Simulation summary

palladium silicide (P-62m), orientation-averaged, single crystal, diffuse surface scattering (p = 0) | RPBE + a Boltzmann size-effect model (remark: not checked against measurements; its bulk resistivity comes from a calculation that missed its lab check; the phonons aren't converged) | resistivity at 295 K for a film thickness of 5 nm: 43.5 uOhm cm | resistivity at 295 K for a film thickness of 10 nm: 34.1 uOhm cm | resistivity at 295 K for a film thickness of 20 nm: 29.3 uOhm cm | resistivity at 295 K for a film thickness of 50 nm: 26.5 uOhm cm
CsCl-type PdCu, (111) surface orientation, [10-1] transport direction, no grain boundaries, purely diffuse surface scattering | r²SCAN + a Boltzmann size-effect model (remark: not checked against measurements; its bulk resistivity comes from a calculation that missed its lab check) | resistivity at 295 K for a film thickness of 5 nm: 13.6 uOhm cm | resistivity at 295 K for a film thickness of 10 nm: 8.87 uOhm cm | resistivity at 295 K for a film thickness of 20 nm: 6.29 uOhm cm